- CaRuP2O8 [C2/m, no. 12]: DFT (r2SCAN) net magnetization 0.0 Bohr magnetons per atom
- TaAm2CrO6 [C2/m, no. 12]: r2SCAN+U calculated VBM-to-CBM gap of the insulating spin channel 2.95 eV